According to DFT-PBEsol, atomic H_ads on the (111) face of Co (space group Fm-3m, no. 225) (unreconstructed, with the B step (close-packed, with a triangular microfacet), on the vicinal (332) surface with terraces 11.3 Å wide, one H per 7.3 Å of step, with H at the step, bonded to 2 Co of the step's foot, 1 Co of the terrace and 1 Co of the step's edge) has a H site moment, m(H) of 0.0 Bohr magnetons.